First-principles data

Si(100)-(2×1), with one H on each dimer atom, band of the Si-Si stretch of Si bonded to C, two O and Si (mixed with the motion of the slab's own bonds; one mode per cell) at the reacting site after the step Si-H* + Si(nPr)(OMe)3 → Si-Si(nPr)(OMe)2* + MeOH, 1.2 nm² cell
functional: r²SCAN+rVV10
remark: not checked against measurements; this method's intensities are noisy on Si and Ge, and weak ones by twofold or more; the product may have lower forms
per-cell infrared absorption intensity for light polarized normal to the surface: 8.4 km/mol

α-cristobalite SiO2(101) with 4.9 single silanols per nm², band of the Hf-O stretch of OH bonded to Hf (one mode per cell) at the reacting site after the step O-HfCl3* + H2O → O-HfCl2(OH)* + HCl (earlier: HfCl4 binds at O-H and loses Cl as HCl), 1.6 nm² cell
functional: r²SCAN+rVV10
remark: not checked against measurements; the product may have lower forms; less sure, as it couples to atoms that were held
per-cell infrared absorption intensity for light polarized normal to the surface: 0.1 km/mol